First-principles data

L12 LuAl3; r2SCAN meta-GGA; near-Fermi-level density of states (DOS, window half-width ≈ 0.2 eV): 0.298 states/eV per atom
SnZnS2 (tin zinc sulfide) (#123); DFT (PBEsol); near-Fermi-level density of states (DOS, window half-width ≈ 0.2 eV): 0.224 states/eV per atom